First-principles data

MnGa2O4 in C2/m
functional: HSE06
remark: not the ground state
shortest distance between two atoms: 1.890 Å

TiAuZnAl in P2/m
functional: r2SCAN
density of states within about 0.4 eV of the Fermi level: 0.552 states/eV per atom
shear modulus (Hill average): 65.76 GPa
Young's modulus (Hill average): 169.6 GPa
Poisson's ratio (Hill average): 0.289
longitudinal speed of sound in a polycrystal: 4.970 km/s
transverse speed of sound in a polycrystal: 2.705 km/s

orthorhombic calcium magnesium selenide (Ca2MgSe3) in Immm, No. 71, S_Se (site 2 of 2), on 1 of 15 sublattice sites
functional: r2SCAN
lattice constant a: 4.065 Å
lattice constant b: 5.821 Å
lattice constant c: 12.21 Å
mean distance from the doped site to its 6 nearest neighbours: 2.829 Å
change in volume per atom: -0.847 %

rhombohedral B5PAs3Sb in R3m, No. 160
functional: MS-PBEl
remark: doubtful: it includes the strain energy of another functional's geometry
formation energy: -0.01 eV/atom